DFT results

PBEsol+SOC run on Ti5Se4 (space group I4/m, No. 87), Ce replacing Ti (12-fold site), 1 in 15 finished: density of states within about 0.4 eV of the Fermi level = 0.755 states/eV per atom
r2SCAN+SOC run on TaAu4 (space group C2/m) finished: density of states within about 0.4 eV of the Fermi level = 0.603 states/eV per atom
DFT (LDA) run on PbZnTe2 (space group R3m, No. 160), atomically thin sheet, 3 layers (remark: doubtful) finished: ionization potential = 5.43 eV
HSE03 run on Ag3PTe4 (space group Pmn21), (100) surface, 17.3 Å film (remark: doubtful: it includes the strain energy of another functional's geometry) finished: surface energy = 0.17 J/m²
r2SCAN+D3(BJ) run on SbVS4 (space group C2/m, No. 12) finished: volume = 20.9 Å³ per atom
r2SCAN+D4 run on ordered GaTe0.25S0.75 (space group Cm, No. 8), Se replacing S (site 1 of 3), 1 in 12 finished: substitution energy = 0.20 eV
DFT-r2SCAN run on Zr4C3 (space group Cmmm, No. 65) finished: lattice constant a = 6.695 Å, lattice constant b = 9.369 Å, lattice constant c = 3.335 Å, density = 6.364 g/cm³, mean distance to the nearest neighbour = 2.310 Å, mean distance from C to its 6 nearest neighbours = 2.338 Å
DFT-HSE06 run on KP (space group P212121), (100) surface, 12.0 Å film (remark: doubtful: the gap is so narrow that the bands may be crossed or inverted) finished: calculated band gap = 0.11 eV